Simulation summary

* monoclinic LuZrPtAu3 in Cm, no. 8: PBE+rVV10L N(E_F) 0.365 states/eV per atom